Computed values

[HSE] Ta7VCr2Rh2 (Cm): V/N = 16 Å3/atom
[PET-OMat-S+D3(BJ) (machine-learned potential)] CdTiN2 (#33): V/N = 14 Å3/atom